First-principles data

PBEsol gives CoNi₃ (#166) ((0001) plane strained biaxially by -1.5%) a magnetic moment of 0.9 μB/atom. In experiments on unstrained Co0.25Ni0.75 (alloy, fcc, Fm-3m), the saturation moment per atom is 0.876 μB (298 K).
LDA predicts that HgMnSSe (#8) ((001) plane strained biaxially by +3%) has a magnetic moment of 0.0 μB/atom.
PBEsol gives AgVSe₂ (#166) (remark: not the ground state) a magnetic moment of 0.5 μB/atom.
PBE+U predicts that Ag₂Cr₃BiO₈ (#166) has a magnetic moment of 0.6 μB/atom.
LDA gives CoNiCu₂ (#99) a magnetic moment of 0.5 μB/atom.
r2SCAN gives Cs2FeNiF6 (R3m) a magnetic moment of 0.2 μB/atom.
PBEsol gives MoFeB (#69) a magnetic moment of 0.0 μB/atom.
TPSS gives PbFe₂SnO₆ (#146) a magnetic moment of 0.0 μB/atom.
LDA predicts that L12 Ni₃Fe (under an applied pressure of 5 GPa) has a magnetic moment of 1.1 μB/atom. Experiment gives Ni3Fe (Cu3Au type, Pm-3m) at ambient pressure a saturation moment per atom of 1.2 μB (0 K, ordered state).
PBEsol+U gives Sr₂MoCrO₆ (#123) (remark: not the ground state) a magnetic moment of 0.4 μB/atom.
r2SCAN predicts that MnS2 (R-3m) has a magnetic moment of 1.0 μB/atom.
PBE+U gives Fe₃SeO₆ (#2) a magnetic moment of 0.0 μB/atom.